Simulation summary

compound, space group, theory, result
thallium(I) arsenate (Tl3AsO4), P63, DFT-PBE, magnetization M 0.00 μB/atom
Ca3Y2Hf3O12, P1, DFT-HSE06, calculated smallest direct gap 6.08 eV